compound, symmetry, method, E_form [eV per atom]
Sr7Mg16CrO24, Cm, r2SCAN meta-GGA, -2.82